Relaxed structures from a DFT study of the etch step (*Ge)2GeF2 + HF(g) + H2O(g) → (*Ge)GeF3 + *GeH + H2O(g) (HF breaking the Ge-Ge back bond, with H2O as the proton's relay; once the site has reacted with 1 HF) on Ge(111), with one H on each top Ge atom

They can include metastable forms, forms that only their symmetry keeps from distorting, and reference structures, such as a clean host or a free molecule. Many lattices were held, and may come from another functional. Learned potentials proposed many of the starting structures, and made any amorphous part.

A slab (3 F, 54 Ge, 21 H and 1 O atoms), relaxed in r2SCAN+rVV10 with the first 27 atoms held:
79
Lattice="11.9997 0 0 -5.9999 10.3921 0 0 0 27.5" pbc="T T F"
H 0 0 6
H 4 0 6
H 8 0 6
H -2 3.464 6
H 2 3.464 6
H 6 3.464 6
H -4 6.928 6
H 0 6.928 6
H 4 6.928 6
Ge 0 0 7.541
Ge 4 0 7.541
Ge 8 0 7.541
Ge -2 3.464 7.541
Ge 2 3.464 7.541
Ge 6 3.464 7.541
Ge -4 6.928 7.541
Ge 0 6.928 7.541
Ge 4 6.928 7.541
Ge 0 2.309 8.358
Ge 4 2.309 8.358
Ge 8 2.309 8.358
Ge -2 5.773 8.358
Ge 2 5.773 8.358
Ge 6 5.773 8.358
Ge -4 9.237 8.358
Ge 0 9.237 8.358
Ge 4 9.237 8.358
Ge 4.001 2.243 10.751
Ge -0.002 2.317 10.798
Ge 8.008 2.323 10.799
Ge -2.005 5.776 10.799
Ge 2.005 5.765 10.798
Ge 6.002 5.762 10.802
Ge -4.019 9.221 10.811
Ge 0.02 9.225 10.804
Ge 4.005 9.249 10.815
Ge 4.004 4.539 11.496
Ge 1.995 1.15 11.603
Ge 6.014 1.152 11.592
Ge 10.004 1.169 11.641
Ge -0.001 4.628 11.62
Ge -1.994 8.089 11.603
Ge 8.003 4.627 11.65
Ge 2.03 8.072 11.658
Ge 5.975 8.065 11.678
Ge 4.012 4.5 13.897
Ge 2.029 1.238 14.038
Ge 5.988 1.249 14.017
H 4.014 6.056 14.003
Ge -1.995 8.144 14.037
Ge 10.002 1.202 14.09
Ge -0.006 4.667 14.065
Ge 8.002 4.672 14.107
Ge 1.921 8.194 14.116
Ge 6.088 8.18 14.148
Ge 4.02 0.065 14.821
Ge 2.007 3.539 14.837
Ge 0.054 0.118 14.866
Ge 7.95 0.119 14.861
Ge -1.995 3.511 14.877
Ge 5.997 3.526 14.867
Ge -3.941 6.977 14.906
Ge -0.032 6.969 14.876
Ge 3.99 7.574 15.261
H 4.034 0.059 16.37
H 7.892 0.136 16.403
H 0.115 0.161 16.41
H -1.974 3.503 16.424
H 2.09 3.538 16.378
H 5.882 3.458 16.396
F 3.93 6.234 16.407
H -3.853 7.027 16.443
H -0.054 6.965 16.422
F 4.017 8.77 16.625
F 6.683 5.411 17.601
H 6.223 6.188 17.942
H 4.916 7.899 17.935
O 5.598 7.506 18.51
H 6.243 8.205 18.654

A slab (3 F, 54 Ge, 21 H and 1 O atoms), relaxed in r2SCAN+rVV10 with the first 27 atoms held:
79
Lattice="11.9997 0 0 -5.9999 10.3921 0 0 0 27.5" pbc="T T F"
H 0 0 6
H 4 0 6
H 8 0 6
H -2 3.464 6
H 2 3.464 6
H 6 3.464 6
H -4 6.928 6
H 0 6.928 6
H 4 6.928 6
Ge 0 0 7.541
Ge 4 0 7.541
Ge 8 0 7.541
Ge -2 3.464 7.541
Ge 2 3.464 7.541
Ge 6 3.464 7.541
Ge -4 6.928 7.541
Ge 0 6.928 7.541
Ge 4 6.928 7.541
Ge 0 2.309 8.358
Ge 4 2.309 8.358
Ge 8 2.309 8.358
Ge -2 5.773 8.358
Ge 2 5.773 8.358
Ge 6 5.773 8.358
Ge -4 9.237 8.358
Ge 0 9.237 8.358
Ge 4 9.237 8.358
Ge -0.01 2.318 10.797
Ge 3.999 2.26 10.763
Ge 7.992 2.312 10.791
Ge 1.996 5.745 10.806
Ge -2.007 5.773 10.794
Ge 5.991 5.778 10.798
Ge -3.997 9.245 10.777
Ge 0.037 9.209 10.827
Ge 4.015 9.244 10.814
Ge 4 4.555 11.538
Ge 6.003 1.14 11.606
Ge 1.99 1.157 11.603
Ge 9.988 1.165 11.622
Ge -0.015 4.622 11.644
Ge 7.99 4.621 11.609
Ge -2.004 8.089 11.589
Ge 6.02 8.097 11.625
Ge 2.067 8.035 11.701
Ge 3.975 4.506 13.947
Ge 1.983 1.233 14.037
Ge 5.952 1.191 14.039
Ge 7.966 4.65 14.047
Ge -2.09 8.13 14.011
Ge 9.974 1.192 14.062
Ge -0.036 4.662 14.094
Ge 6.101 8.247 14.062
H 3.947 6.021 14.216
Ge 1.848 8.162 14.198
H 4.748 7.669 14.495
Ge 3.952 0.036 14.833
Ge 5.978 3.489 14.838
Ge 0.009 0.126 14.87
Ge 7.949 0.106 14.89
Ge 1.974 3.511 14.861
Ge 9.958 3.498 14.855
Ge 7.97 6.944 14.864
Ge -0.163 6.972 14.885
Ge 3.237 7.208 16.056
H 3.96 0.011 16.38
H 0.026 0.189 16.407
H 7.912 0.169 16.43
H 2.046 3.457 16.399
H 5.939 3.481 16.381
H 9.945 3.483 16.403
H -3.916 6.921 16.4
H -0.267 7.008 16.422
F 4.682 6.303 16.499
F 2.127 6.181 16.934
F 3.492 8.55 17.161
H 6.125 7.426 17.598
O 6.34 8.361 17.7
H 5.468 8.757 17.824

A slab (3 F, 54 Ge, 21 H and 1 O atoms), relaxed in r2SCAN+rVV10 with the first 27 atoms held:
79
Lattice="11.9997 0 0 -5.9999 10.3921 0 0 0 27.5" pbc="T T F"
H 0 0 6
H 4 0 6
H 8 0 6
H -2 3.464 6
H 2 3.464 6
H 6 3.464 6
H -4 6.928 6
H 0 6.928 6
H 4 6.928 6
Ge 0 0 7.541
Ge 4 0 7.541
Ge 8 0 7.541
Ge -2 3.464 7.541
Ge 2 3.464 7.541
Ge 6 3.464 7.541
Ge -4 6.928 7.541
Ge 0 6.928 7.541
Ge 4 6.928 7.541
Ge 0 2.309 8.358
Ge 4 2.309 8.358
Ge 8 2.309 8.358
Ge -2 5.773 8.358
Ge 2 5.773 8.358
Ge 6 5.773 8.358
Ge -4 9.237 8.358
Ge 0 9.237 8.358
Ge 4 9.237 8.358
Ge 4.002 2.242 10.749
Ge -0.004 2.317 10.795
Ge 8.008 2.327 10.801
Ge -2.008 5.778 10.8
Ge 2.003 5.771 10.794
Ge 6.005 5.762 10.8
Ge -4.017 9.223 10.807
Ge 0.023 9.227 10.806
Ge 4.001 9.251 10.812
Ge 4.001 4.542 11.48
Ge 1.993 1.151 11.598
Ge 6.015 1.154 11.598
Ge 10.002 1.168 11.639
Ge -0.001 4.63 11.611
Ge -1.994 8.091 11.608
Ge 8.003 4.629 11.664
Ge 2.031 8.073 11.669
Ge 5.974 8.069 11.659
Ge 4.003 4.51 13.876
Ge 2.021 1.239 14.031
Ge 5.983 1.243 14.029
H 3.991 6.063 13.997
Ge -1.993 8.148 14.044
Ge 10.003 1.205 14.086
Ge -0.01 4.667 14.052
Ge 8.012 4.67 14.128
Ge 1.917 8.195 14.132
Ge 6.093 8.191 14.116
Ge 4.006 0.069 14.828
Ge 2.004 3.541 14.821
Ge 5.986 3.533 14.85
Ge 0.05 0.118 14.865
Ge 7.955 0.125 14.872
Ge -1.983 3.507 14.89
Ge -3.95 6.986 14.896
Ge -0.034 6.962 14.88
Ge 4.008 7.61 15.26
H 0.115 0.146 16.407
H 4.009 0.059 16.377
H 7.906 0.148 16.413
H -1.919 3.482 16.429
H 2.09 3.54 16.364
H 5.828 3.486 16.381
F 3.997 6.216 16.393
H -0.059 6.945 16.426
H -3.913 7.067 16.435
F 4.05 8.765 16.616
F 7.95 4.657 17.443
H 5.197 6.017 17.632
H 7.184 5.148 17.768
O 5.937 5.932 18.263
H 6.096 6.822 18.593

A slab (3 F, 54 Ge, 21 H and 1 O atoms), relaxed in r2SCAN+rVV10 with the first 27 atoms held:
79
Lattice="11.9997 0 0 -5.9999 10.3921 0 0 0 27.5" pbc="T T F"
H 0 0 6
H 4 0 6
H 8 0 6
H -2 3.464 6
H 2 3.464 6
H 6 3.464 6
H -4 6.928 6
H 0 6.928 6
H 4 6.928 6
Ge 0 0 7.541
Ge 4 0 7.541
Ge 8 0 7.541
Ge -2 3.464 7.541
Ge 2 3.464 7.541
Ge 6 3.464 7.541
Ge -4 6.928 7.541
Ge 0 6.928 7.541
Ge 4 6.928 7.541
Ge 0 2.309 8.358
Ge 4 2.309 8.358
Ge 8 2.309 8.358
Ge -2 5.773 8.358
Ge 2 5.773 8.358
Ge 6 5.773 8.358
Ge -4 9.237 8.358
Ge 0 9.237 8.358
Ge 4 9.237 8.358
Ge 3.998 2.242 10.749
Ge -0.004 2.318 10.796
Ge 8.007 2.324 10.799
Ge -2.004 5.78 10.798
Ge 2.007 5.768 10.798
Ge 5.999 5.764 10.801
Ge -4.019 9.221 10.809
Ge 0.024 9.226 10.801
Ge 4.006 9.248 10.815
Ge 4.003 4.536 11.497
Ge 1.991 1.149 11.6
Ge 6.013 1.153 11.591
Ge 10.002 1.167 11.64
Ge 0 4.63 11.615
Ge 8.001 4.63 11.646
Ge -1.992 8.093 11.601
Ge 2.031 8.073 11.661
Ge 5.976 8.066 11.679
Ge 4.007 4.499 13.899
Ge 2.02 1.236 14.033
Ge 5.979 1.252 14.018
H 3.99 6.058 13.995
Ge -1.994 8.149 14.033
Ge 10.004 1.199 14.088
Ge -0.007 4.672 14.058
Ge 8.004 4.676 14.1
Ge 1.915 8.201 14.119
Ge 6.089 8.177 14.147
Ge 4.01 0.068 14.822
Ge 2.001 3.535 14.833
Ge 0.051 0.112 14.872
Ge 7.946 0.128 14.86
Ge -1.995 3.511 14.868
Ge 5.998 3.532 14.864
Ge -3.936 6.979 14.902
Ge -0.034 6.971 14.875
Ge 3.985 7.569 15.249
H 4.015 0.056 16.371
H 7.893 0.149 16.402
H 0.113 0.16 16.414
H -1.971 3.506 16.415
H 2.078 3.531 16.375
H 5.886 3.464 16.394
F 3.914 6.241 16.405
H -3.834 7.024 16.435
H -0.059 6.959 16.422
F 4.021 8.782 16.608
F 6.633 5.475 17.626
H 5.176 8.196 17.77
H 6.321 6.355 17.86
O 5.951 7.84 18.248
H 5.738 7.91 19.183

A slab (3 F, 54 Ge, 21 H and 1 O atoms), relaxed in r2SCAN+rVV10 with the first 27 atoms held:
79
Lattice="11.9997 0 0 -5.9999 10.3921 0 0 0 27.5" pbc="T T F"
H 0 0 6
H 4 0 6
H 8 0 6
H -2 3.464 6
H 2 3.464 6
H 6 3.464 6
H -4 6.928 6
H 0 6.928 6
H 4 6.928 6
Ge 0 0 7.541
Ge 4 0 7.541
Ge 8 0 7.541
Ge -2 3.464 7.541
Ge 2 3.464 7.541
Ge 6 3.464 7.541
Ge -4 6.928 7.541
Ge 0 6.928 7.541
Ge 4 6.928 7.541
Ge 0 2.309 8.358
Ge 4 2.309 8.358
Ge 8 2.309 8.358
Ge -2 5.773 8.358
Ge 2 5.773 8.358
Ge 6 5.773 8.358
Ge -4 9.237 8.358
Ge 0 9.237 8.358
Ge 4 9.237 8.358
Ge 4.001 2.242 10.75
Ge -0.005 2.318 10.796
Ge 8.007 2.325 10.802
Ge -2.007 5.778 10.799
Ge 2.002 5.77 10.795
Ge 6.003 5.76 10.799
Ge -4.017 9.223 10.807
Ge 0.022 9.228 10.806
Ge 4 9.251 10.813
Ge 4 4.541 11.483
Ge 1.992 1.151 11.599
Ge 6.014 1.154 11.601
Ge 10.001 1.168 11.643
Ge -0.002 4.63 11.616
Ge -1.994 8.091 11.605
Ge 8.003 4.629 11.66
Ge 2.029 8.073 11.665
Ge 5.973 8.067 11.658
Ge 4.002 4.505 13.879
Ge 2.02 1.237 14.032
Ge 5.984 1.247 14.034
H 3.986 6.06 13.996
Ge -1.991 8.15 14.041
Ge 10.003 1.204 14.091
Ge -0.014 4.666 14.059
Ge 8.011 4.673 14.124
Ge 1.915 8.195 14.128
Ge 6.091 8.186 14.115
Ge 4.007 0.07 14.828
Ge 2.002 3.538 14.823
Ge 0.05 0.112 14.865
Ge 7.954 0.122 14.873
Ge -1.991 3.508 14.895
Ge 5.988 3.537 14.855
Ge -3.947 6.988 14.894
Ge -0.035 6.963 14.882
Ge 4.004 7.604 15.255
H 0.119 0.136 16.407
H 4.004 0.055 16.377
H 7.905 0.142 16.414
H -1.946 3.492 16.436
H 2.09 3.533 16.366
H 5.839 3.498 16.387
F 3.98 6.209 16.387
H -0.059 6.951 16.428
H -3.9 7.077 16.431
F 4.063 8.754 16.617
F 7.884 4.75 17.483
H 5.183 6.171 17.653
H 7.157 5.307 17.789
O 5.956 6.192 18.247
H 6.13 7.126 18.402

A slab (3 F, 54 Ge and 19 H atoms), relaxed in r2SCAN+rVV10 with the first 27 atoms held:
76
Lattice="11.9997 0 0 -5.9999 10.3921 0 0 0 27.5" pbc="T T F"
H 0 0 6
H 4 0 6
H 8 0 6
H -2 3.464 6
H 2 3.464 6
H 6 3.464 6
H -4 6.928 6
H 0 6.928 6
H 4 6.928 6
Ge 0 0 7.541
Ge 4 0 7.541
Ge 8 0 7.541
Ge -2 3.464 7.541
Ge 2 3.464 7.541
Ge 6 3.464 7.541
Ge -4 6.928 7.541
Ge 0 6.928 7.541
Ge 4 6.928 7.541
Ge 0 2.309 8.358
Ge 4 2.309 8.358
Ge 8 2.309 8.358
Ge -2 5.773 8.358
Ge 2 5.773 8.358
Ge 6 5.773 8.358
Ge -4 9.237 8.358
Ge 0 9.237 8.358
Ge 4 9.237 8.358
Ge 0.002 2.316 10.797
Ge 3.997 2.257 10.759
Ge 8.014 2.312 10.796
Ge 5.998 5.744 10.805
Ge -1.988 5.777 10.793
Ge 2.01 5.774 10.793
Ge -4.046 9.208 10.834
Ge -0.009 9.249 10.776
Ge 3.987 9.243 10.816
Ge 4.001 4.547 11.534
Ge 1.995 1.145 11.605
Ge 6.013 1.161 11.602
Ge 10.012 1.16 11.64
Ge 0.015 4.627 11.619
Ge 8.02 4.621 11.618
Ge -1.998 8.089 11.595
Ge 1.978 8.095 11.598
Ge 5.931 8.031 11.721
Ge 4.071 4.551 13.939
Ge 2.074 1.24 14.037
Ge 6.039 1.213 14.037
Ge -1.91 8.133 14.024
Ge 1.931 8.217 14.024
Ge 10.045 1.178 14.088
Ge 8.063 4.645 14.058
Ge 0.05 4.659 14.062
H 4.155 6.067 14.158
Ge 6.182 8.169 14.227
H 3.239 7.53 14.442
Ge 4.051 0.048 14.827
Ge 2.069 3.541 14.844
Ge 6.056 3.505 14.833
Ge 0.101 0.128 14.893
Ge 8.01 0.086 14.871
Ge -1.939 3.493 14.856
Ge -3.823 6.938 14.882
Ge 0.049 6.963 14.86
Ge 4.796 7.508 16.18
H 4.034 0.025 16.376
H 7.918 0.098 16.407
H 0.129 0.173 16.437
H -1.949 3.501 16.403
H 2.102 3.514 16.387
H 5.998 3.503 16.378
H -3.73 6.904 16.42
H 0.023 6.982 16.404
F 3.767 6.157 16.58
F 3.833 8.844 16.758
F 5.962 7.367 17.465

A slab (3 F, 54 Ge and 19 H atoms), relaxed in r2SCAN+rVV10 with the first 27 atoms held:
76
Lattice="11.9997 0 0 -5.9999 10.3921 0 0 0 27.5" pbc="T T F"
H 0 0 6
H 4 0 6
H 8 0 6
H -2 3.464 6
H 2 3.464 6
H 6 3.464 6
H -4 6.928 6
H 0 6.928 6
H 4 6.928 6
Ge 0 0 7.541
Ge 4 0 7.541
Ge 8 0 7.541
Ge -2 3.464 7.541
Ge 2 3.464 7.541
Ge 6 3.464 7.541
Ge -4 6.928 7.541
Ge 0 6.928 7.541
Ge 4 6.928 7.541
Ge 0 2.309 8.358
Ge 4 2.309 8.358
Ge 8 2.309 8.358
Ge -2 5.773 8.358
Ge 2 5.773 8.358
Ge 6 5.773 8.358
Ge -4 9.237 8.358
Ge 0 9.237 8.358
Ge 4 9.237 8.358
Ge -0.009 2.316 10.796
Ge 3.996 2.297 10.778
Ge 7.992 2.313 10.792
Ge -2.004 5.768 10.796
Ge 2.002 5.754 10.816
Ge 5.998 5.777 10.793
Ge 0.047 9.21 10.833
Ge 4.025 9.243 10.805
Ge -3.957 9.257 10.759
Ge 6.061 8.11 11.537
Ge 5.994 1.149 11.594
Ge 1.991 1.156 11.599
Ge 9.991 1.162 11.617
Ge -0.009 4.619 11.642
Ge 4.004 4.592 11.605
Ge 7.99 4.62 11.616
Ge -1.99 8.079 11.602
Ge 2.079 8.04 11.716
Ge 6.027 8.16 13.941
Ge 1.933 1.143 14.033
Ge 5.916 1.196 14.023
Ge 3.921 4.479 14.037
Ge -2.108 8.093 14.034
Ge 9.952 1.182 14.058
Ge -0.04 4.634 14.089
Ge 7.947 4.629 14.06
H 4.689 7.472 14.179
Ge 1.832 8.188 14.219
H 3.863 5.954 14.482
Ge 3.939 0.006 14.825
Ge 11.943 0.007 14.831
Ge 7.907 6.936 14.84
Ge 7.908 0.135 14.879
Ge 1.92 3.41 14.874
Ge 5.956 3.474 14.861
Ge 9.95 3.487 14.855
Ge -0.16 6.94 14.888
Ge 3.061 7.319 16.189
H 7.897 0.223 16.417
H 1.947 3.309 16.409
H 5.961 3.436 16.405
H 9.949 3.475 16.403
H -0.2 6.942 16.433
H 7.913 6.977 16.383
H 5.976 10.348 16.375
H -2.035 10.391 16.373
F 4.745 7.199 16.621
F 2.458 5.78 16.749
F 2.505 8.354 17.474
